formula; symmetry; functional; remark; result
Fe13Ga3; Amm2; r2SCAN; -; "elongation of the equilibrium shape 1.018; flatness of the equilibrium shape 1.02; share of the equilibrium shape on its main form of face 29 %; mean surface energy of the equilibrium shape 2.11 J/m²; formation energy of a 5 nm particle 0.118 eV per atom; sphericity of the equilibrium shape 0.95"
tetragonal Hf₃Te; No. 82; r2SCAN+rVV10; with most of the surface rearranged; "elongation of the equilibrium shape 1.34; flatness of the equilibrium shape 1; share of the equilibrium shape on its main form of face 66 %; mean surface energy of the equilibrium shape 1.20 J/m²; formation energy of a 5 nm particle -0.195 eV per atom; sphericity of the equilibrium shape 0.86"
orthorhombic Ti₂ZnN; No. 63; r2SCAN; -; "elongation of the equilibrium shape 1.01; flatness of the equilibrium shape 1.17; share of the equilibrium shape on its main form of face 38 %; mean surface energy of the equilibrium shape 1.889 J/m²; formation energy of a 5 nm particle -0.979 eV per atom; sphericity of the equilibrium shape 0.90"
orthorhombic Th₃Co₂Si₃; No. 63; r2SCAN; -; "elongation of the equilibrium shape 1.07; flatness of the equilibrium shape 1.166; share of the equilibrium shape on its main form of face 24 %; mean surface energy of the equilibrium shape 1.36 J/m²; formation energy of a 5 nm particle -0.435 eV per atom; sphericity of the equilibrium shape 0.93"
tetragonal BaPdF₄; No. 140; r2SCAN; -; "elongation of the equilibrium shape 1; flatness of the equilibrium shape 1.483; share of the equilibrium shape on its main form of face 47 %; mean surface energy of the equilibrium shape 0.38 J/m²; formation energy of a 5 nm particle -2.760 eV per atom"
orthorhombic Hf₃BN₂; No. 71; r2SCAN; -; "elongation of the equilibrium shape 1.01; flatness of the equilibrium shape 1.006; mean surface energy of the equilibrium shape 1.67 J/m²; formation energy of a 5 nm particle -1.379 eV per atom; sphericity of the equilibrium shape 0.81"
MgSc5N6; C2/m; r2SCAN; -; "elongation of the equilibrium shape 1; flatness of the equilibrium shape 1.001; share of the equilibrium shape on its main form of face 67 %; mean surface energy of the equilibrium shape 1.31 J/m²; formation energy of a 5 nm particle -1.725 eV per atom; sphericity of the equilibrium shape 0.81"
rhombohedral Sn₂O₃; No. 148; r2SCAN; -; "elongation of the equilibrium shape 1; share of the equilibrium shape on its main form of face 91 %"
rhombohedral Sr₃Sc₄O₉; No. 146; r2SCAN; -; "elongation of the equilibrium shape 1.06; sphericity of the equilibrium shape 0.91"
Ti2Ge; P-62m; r2SCAN+rVV10; -; "elongation of the equilibrium shape 1; flatness of the equilibrium shape 1.06; mean surface energy of the equilibrium shape 2.301 J/m²; formation energy of a 5 nm particle -0.403 eV per atom; sphericity of the equilibrium shape 0.96"
hexagonal Th₂AuGa₃; No. 187; r2SCAN; -; "elongation of the equilibrium shape 1; flatness of the equilibrium shape 1.093; mean surface energy of the equilibrium shape 1.19 J/m²; formation energy of a 5 nm particle -0.482 eV per atom; sphericity of the equilibrium shape 0.93"
Zr4CuO2; Cmcm; r2SCAN+rVV10; -; "elongation of the equilibrium shape 1.01; flatness of the equilibrium shape 1.027; share of the equilibrium shape on its main form of face 23 %; mean surface energy of the equilibrium shape 1.98 J/m²; formation energy of a 5 nm particle -1.503 eV per atom; sphericity of the equilibrium shape 0.95"
tetragonal Na₅SnBi₄; No. 123; r2SCAN+rVV10; -; "elongation of the equilibrium shape 1.31; flatness of the equilibrium shape 1; mean surface energy of the equilibrium shape 0.43 J/m²; formation energy of a 5 nm particle -0.251 eV per atom; sphericity of the equilibrium shape 0.92"
tetragonal AgZn₂AlSe₄; No. 121; r2SCAN+rVV10; -; "elongation of the equilibrium shape 1; flatness of the equilibrium shape 1.01; share of the equilibrium shape on its main form of face 47 %; mean surface energy of the equilibrium shape 0.555 J/m²; formation energy of a 5 nm particle -0.655 eV per atom; sphericity of the equilibrium shape 0.93"
CrB-type ZrAl; No. 63; r2SCAN; -; "elongation of the equilibrium shape 1.09; flatness of the equilibrium shape 1; share of the equilibrium shape on its main form of face 40.3 %; mean surface energy of the equilibrium shape 1.84 J/m²; formation energy of a 5 nm particle -0.236 eV per atom; sphericity of the equilibrium shape 0.96"
monoclinic La₈P₄S₃; No. 12; r2SCAN+rVV10; -; "elongation of the equilibrium shape 1.01; flatness of the equilibrium shape 1.002; mean surface energy of the equilibrium shape 0.82 J/m²; formation energy of a 5 nm particle -1.764 eV per atom; sphericity of the equilibrium shape 0.81"
tetragonal TiSn₂O₆; No. 136; r2SCAN; -; "elongation of the equilibrium shape 1.4; flatness of the equilibrium shape 1; share of the equilibrium shape on its main form of face 48 %; mean surface energy of the equilibrium shape 1.24 J/m²; formation energy of a 5 nm particle -2.203 eV per atom; sphericity of the equilibrium shape 0.901"
rhombohedral Sc₃TiO₆; No. 148; r2SCAN; -; "elongation of the equilibrium shape 1.05; flatness of the equilibrium shape 1; mean surface energy of the equilibrium shape 1.394 J/m²; formation energy of a 5 nm particle -3.528 eV per atom"
triclinic Mn₄Al₁₁; -; r2SCAN; -; "elongation of the equilibrium shape 1.14; flatness of the equilibrium shape 1.01; share of the equilibrium shape on its main form of face 14 %; mean surface energy of the equilibrium shape 1.478 J/m²; formation energy of a 5 nm particle -0.056 eV per atom; sphericity of the equilibrium shape 0.95"
MnP-type IrSi; No. 62; r2SCAN; -; "elongation of the equilibrium shape 1.01; flatness of the equilibrium shape 1.34; share of the equilibrium shape on its main form of face 39 %; mean surface energy of the equilibrium shape 1.975 J/m²; formation energy of a 5 nm particle -0.506 eV per atom; sphericity of the equilibrium shape 0.93"
monoclinic Ni₈Si₂As; No. 12; r2SCAN+rVV10; -; "elongation of the equilibrium shape 1; flatness of the equilibrium shape 1.047; share of the equilibrium shape on its main form of face 23 %; mean surface energy of the equilibrium shape 2.13 J/m²; formation energy of a 5 nm particle -0.163 eV per atom; sphericity of the equilibrium shape 0.95"
tetragonal CeB₂C₂; No. 127; r2SCAN; -; "elongation of the equilibrium shape 1; flatness of the equilibrium shape 1.11; share of the equilibrium shape on its main form of face 41 %; mean surface energy of the equilibrium shape 1.64 J/m²; formation energy of a 5 nm particle -0.377 eV per atom; sphericity of the equilibrium shape 0.95"
orthorhombic BiGaO₄; No. 65; r2SCAN; with most of the surface rearranged; "elongation of the equilibrium shape 1.15; flatness of the equilibrium shape 1.25; share of the equilibrium shape on its main form of face 74 %; mean surface energy of the equilibrium shape 0.665 J/m²; formation energy of a 5 nm particle -1.282 eV per atom; sphericity of the equilibrium shape 0.86"
orthorhombic LiIn₂I₃; No. 62; r2SCAN+rVV10; -; "elongation of the equilibrium shape 1.005; flatness of the equilibrium shape 1.16; share of the equilibrium shape on its main form of face 27 %; mean surface energy of the equilibrium shape 0.20 J/m²; formation energy of a 5 nm particle -0.702 eV per atom; sphericity of the equilibrium shape 0.94"